First-principles data

With r²SCAN+rVV10, we obtain for the etch step (*Si)GeHF2 + HF(g) + H2O(g) → *SiH + GeHF3(g) + H2O(g) (HF breaking the last Ge-Si back bond, with H2O as the proton's relay) on hydrogen-terminated silicon (111) with one Si-H bond per top-layer atom (cell area 1.15 nm²) a lower-bound value of the transition structure's imaginary frequency of 977 cm-1.
Calculations on the etch step (*O)3Si(CH3) + HCl(g) → (*O)2SiCl(CH3) + *OH (HCl breaking the Si-O back bond) on amorphous SiO2 surface bearing 4.1 Si-CH3 groups per square nanometer (surface Si with pre-reaction bonds to O of 1.61, 1.64 and 1.66 Å and to C of 1.84 Å, of which the 1.66 Å one breaks, lateral cell area 1.45 nm²) with r²SCAN+rVV10 (remark: one patch of a glass that a learned potential made; one site of one small amorphous model; so low a frequency is only rough) yield a lower-bound value of the transition structure's imaginary frequency of 67 cm-1.